Computed values

Calculations on NaCO3 (space group R-3c) with hybrid DFT (HSE06) (remark: doubtful: the average over energy may be far from the value at the Fermi level itself, and can even change the other way) yield a density of states within about 0.2 eV of the Fermi level of 0.697 states/eV per atom.
Calculations on Ag3 Mo1 Ru3 W1 (space group Amm2) (on the lattice of WMoRu3Ir3) with DFT (PBEsol) yield a density of states within about 0.2 eV of the Fermi level of 0.640 states/eV per atom.